First-principles data

We ran r2SCAN on the (101) surface of tetragonal Ta3PdCu (I4mm) (terminated by Pd over Ta) and found that its work function φ is 4.5 eV. When the (10-11) surface of trigonal Ca3Cu2Zn2P4 (P-3m1) (terminated by Ca (out of CaP) over Cu, P (out of CaP) and P) is calculated with r2SCAN, the work function φ is 2.6 eV.